Calculated properties

* Al–Sb bond cleavage in Al(OH)₂(H₂O)-SbH₂ (a cluster model of AlSb) by HF in aqueous solution, 3 extra explicit H2O, [etchant] = 1 M, incoming ligand coordinates to the metal first: ωB97M-V/SMD//B3LYP-D4 (remark: this method missed its lab check; includes the metal's uptake of water; the metal may hold too few waters) Gibbs energy of the reactant complex relative to the separated reactants (25 °C) -10.7 kJ/mol, Gibbs energy of the first transition state relative to the separated reactants (Al-F forms and H transfer, 25 °C) 21.0 kJ/mol, Gibbs energy of the first intermediate relative to the separated reactants (with the bond whole and a new group other than water on the metal, 25 °C) -42.8 kJ/mol, Gibbs energy of the second transition state relative to the separated reactants (Al-Sb breaks, 25 °C) -18.2 kJ/mol, Gibbs energy of the second intermediate relative to the separated reactants (with the bond broken and a new group other than water on the metal, 25 °C) -30.8 kJ/mol, Gibbs energy of the third transition state relative to the separated reactants (H transfer, 25 °C) -23.2 kJ/mol
* oxidation of Si(GeH₃)₂(SiH₃)-H (a cluster analogue of SiGe) at its Si-H bond by ethaneperoxoic acid in aqueous media, oxidation by a one-step mechanism, 1 mol dm⁻³ etchant, 3 explicit water molecules added: r2SCAN-D4/SMD//B3LYP-D4 (remark: this method missed its lab check) Gibbs energy of the reactant complex relative to the separated reactants (25 °C) 23.8 kJ/mol, Gibbs energy of the transition state relative to the separated reactants (Si-O forms, H-O forms, Si-H breaks, O-O breaks and H transfer, 25 °C) 73.8 kJ/mol, Gibbs energy of the product complex relative to the separated reactants (25 °C) -374.4 kJ/mol
* H₃PO₄-assisted hydrolysis of the Ge–Si bond in the SiGe cluster model Ge(SiH₃)(OH)₂-SiH₃ in aqueous solution, direct mechanism with no adduct intermediate, 3 additional explicit waters, etchant concentration 1 mol/L: r2SCAN-D4/SMD//B3LYP-D4 (remark: this method missed its lab check) Gibbs energy of the reactant complex relative to the separated reactants (25 °C) 0.0 kJ/mol, Gibbs energy of the first transition state relative to the separated reactants (Ge-O forms, Ge-Si breaks and H transfer, 25 °C) 163.7 kJ/mol, Gibbs energy of the intermediate relative to the separated reactants (with the bond broken and a new group on the center, 25 °C) 149.3 kJ/mol, Gibbs energy of the second transition state relative to the separated reactants (H transfer, 25 °C) 165.9 kJ/mol, Gibbs energy of the product complex relative to the separated reactants (25 °C) -3.1 kJ/mol
* the aqueous cleavage of the Ge-O bond of Ge(OH)2F-OGe(OH)3 (a cluster model of GeO2) by HF with H3O⁺, 3 further explicit waters, etchant at 1 mol/L, its parts already together, associative path: ωB97M-V/SMD//B3LYP-D4 (remark: this method missed its lab check) Gibbs energy of the reactant complex relative to the separated reactants (25 °C) 15.9 kJ/mol, Gibbs energy of the first transition state relative to the separated reactants (Ge-F forms, 25 °C) 26.0 kJ/mol, Gibbs energy of the first intermediate relative to the separated reactants (adduct, 25 °C) 4.8 kJ/mol, Gibbs energy of the second transition state relative to the separated reactants (H transfer, 25 °C) 5.6 kJ/mol, Gibbs energy of the second intermediate relative to the separated reactants (adduct, 25 °C) 3.8 kJ/mol, Gibbs energy of the product complex relative to the separated reactants (25 °C) -4.5 kJ/mol